Calculated properties

Task: estimate the DD-PBE0 on HSE06 geometries result for a P–vacancy defect pair (P<sub>Si</sub>–V<sub>Si</sub>) in 4H-SiC (4H polytype, charge -2, spin 1/2, on the hexagonal site of Si and the quasi-cubic site of Si, about C1 symmetry, nucleus: C with 3 Si at 1.78 to 1.79 Å, 3.38 Å from the atom with the most spin).
Answer: isotropic HFCC for ¹³C 28.0 MHz, dipolar ¹³C hyperfine coupling constant T (A∥ = a<sub>iso</sub> + 2T) 14.0 MHz and atomic spin population (Voronoi partitioning) 0.150 electrons